Simulation summary

At the r2SCAN+rVV10 level, MoO2Cl2 adsorbed on a full inhibitor layer of (3-aminopropyl)triethoxysilane (bound by APTES + H* → SiC7H18NO2* + C2H6O; 1.4 per nm²), less one molecule per cell, on amorphous SiO2 with 4.1 OH per nm² (1.45 nm² cell) (remark: not checked against measurements; one patch of a glass that a learned potential made; the slab has a lower form) shows a molecular ΔE_ads (negative for binding) of -1.23 eV.